Computed values

[PBEsol+DMFT] Fe1 Mn3 Pt2 (P4/mmm, no. 123): largest lasting magnetic moment of any d shell in the paramagnetic regime = 3.844 Bohr magnetons, largest unscreened (instantaneous) d-shell local moment = 3.960 Bohr magnetons
[SCAN] Cu2 Pd3 Sr1 (P6/mmm, no. 191): formation energy from the elements = -0.40 eV per atom
[HSE06+D3(BJ)] C2H4N2Te2 (P21/c): conduction-band effective mass = 1.01 m0
[DFT-r2SCAN] Al4 Pt3 Ru1 (P4/mmm, no. 123): formation energy from the elements = -0.98 eV per atom